DFT results

1. reaction Al(CH3CH(CH2)CH3)3(g) + Co(acac)2(g) → CoAl(s) + 3 CH3C(CH2)CH3(g) + 2 CH3CCH(g) + 4 CO(g) + 9/2 H2(g), acac: acetylacetonate: RPBE//rev-vdW-DF2 (remark: this method missed its lab check, putting depositions too far uphill) electronic reaction energy ΔEr 8.01 eV, thermodynamic driving force as ΔG of reaction at 200 °C, each gas at 1 bar -1.69 eV, thermodynamic driving force as ΔG of reaction at 300 °C, each gas at 1 bar -3.40 eV, thermodynamic driving force as ΔG of reaction at 400 °C, each gas at 1 bar -5.11 eV